First-principles data

r2SCAN meta-GGA predicts that PbCd3Se2Te2 (space group #8) has a directionally averaged hole effective mass (harmonic mean) of 0.620 m₀, a modulus of rigidity (Hill average) of 8.21 GPa, a Hill Young's modulus EH of 22.58 GPa, a Voigt-Reuss-Hill Poisson ratio ν_VRH of 0.374, a polycrystalline longitudinal sound velocity of 2.611 km s⁻¹ and a polycrystalline transverse sound velocity of 1.171 km s⁻¹. LDA (VWN) gives YScGe2O7 (space group #5) (remark: doubtful) a directionally averaged hole effective mass (harmonic mean) of 2.005 m₀. r2SCAN meta-GGA gives BeCaSSe (space group #156) a directionally averaged hole effective mass (harmonic mean) of 1.213 m₀. r2SCAN meta-GGA predicts that LiNa2BN2 (space group #139) (remark: doubtful) has a directionally averaged hole effective mass (harmonic mean) of 2.688 m₀. r2SCAN meta-GGA predicts that ordered HfS0.25Se1.75 (space group #156) has a directionally averaged hole effective mass (harmonic mean) of 0.289 m₀. GGA-PBEsol predicts that ScNbO4 (space group C2/m) (remark: doubtful) has a directionally averaged hole effective mass (harmonic mean) of 5.739 m₀. HSE06 hybrid DFT gives Ge3SeTe2 (space group C2/c) (remark: doubtful) a directionally averaged hole effective mass (harmonic mean) of 0.035 m₀. r2SCAN meta-GGA gives Rb2CuBr3Cl (space group #38) (remark: not the ground state; doubtful) a directionally averaged hole effective mass (harmonic mean) of 1.740 m₀. r²SCAN+D4 predicts that ordered FrNaTe0.5Se0.5 (space group #74) has a directionally averaged hole effective mass (harmonic mean) of 1.008 m₀. rVV10 gives NbV3O10 (space group #6) a directionally averaged hole effective mass (harmonic mean) of 2.154 m₀, a modulus of rigidity (Hill average) of 40.63 GPa, a Hill Young's modulus EH of 107.2 GPa, a highest zone-center phonon frequency of the computed cell of 965.6 cm^-1, a Voigt-Reuss-Hill Poisson ratio ν_VRH of 0.319 and a polycrystalline longitudinal sound velocity of 6.442 km s⁻¹. GGA-PBEsol gives Al3PAsSb (space group #8) a directionally averaged hole effective mass (harmonic mean) of 0.239 m₀, a modulus of rigidity (Hill average) of 36.59 GPa, a Hill Young's modulus EH of 93.02 GPa, a Voigt-Reuss-Hill Poisson ratio ν_VRH of 0.271 and an empirical Vickers hardness estimate of 5.524 GPa. r2SCAN meta-GGA gives Gd6TeO12 (space group #148) a directionally averaged hole effective mass (harmonic mean) of 1.940 m₀, a modulus of rigidity (Hill average) of 69.78 GPa, a Hill Young's modulus EH of 181.0 GPa, an elastic modulus C11 of 240.0 GPa, an elastic modulus C12 of 115.2 GPa and an elastic modulus C13 of 94.03 GPa.